optB88-vdW on rev-vdW-DF2 geometries run on bare GaN(10-10), ordered monolayer of the phosphonic acid C11H25O3P (R-PO(OH)2 → RPO3H* + H*, R = undecyl, H* on a surface anion) (remark: not checked against measurements; a small difference, which magnifies errors; at one density or more, protons moved, so the layer isn't quite the equation's product) finished: reaction energy per added molecule (on going from 2.43 to 3.04 per nm², negative if favourable) = -6.8 eV, reaction energy per added molecule (on going from 3.04 to 4.06 per nm², negative if favourable) = -3.2 eV
BEEF-vdW on rev-vdW-DF2 geometries run on bare MgO(100), ordered monolayer of the phosphonic acid C4H11O3P (R-PO(OH)2 → RPO3H* + H*, R = butyl, H* on a surface anion) (remark: not checked against measurements; a small difference, which magnifies errors) finished: reaction energy per added molecule (on going from 3.25 to 3.79 per nm², negative if favourable) = -0.4 eV
optB88-vdW on rev-vdW-DF2 geometries run on Al(111) (clean surface), ordered monolayer of the alcohol C4H10O (R-OH → RO* + ½ H2, R = butyl) (remark: not checked against measurements; a thicker slab binds a little more weakly; a small difference, which magnifies errors) finished: reaction energy per added molecule (on going from 3.63 to 4.15 per nm², negative if favourable) = -1.2 eV, reaction energy per added molecule (on going from 4.15 to 4.84 per nm², negative if favourable) = -2.2 eV
optB88-vdW on rev-vdW-DF2 geometries run on bare Ir(111), ordered monolayer of the phosphonic acid C11H23O3P (R-PO(OH)2 → RPO3H* + ½ H2, R = undec-10-enyl) (remark: not checked against measurements; a thicker slab probably binds a little more strongly; a small difference, which magnifies errors) finished: reaction energy per added molecule (on going from 3.93 to 4.49 per nm², negative if favourable) = -2.3 eV, reaction energy per added molecule (on going from 4.49 to 5.24 per nm², negative if favourable) = -2.2 eV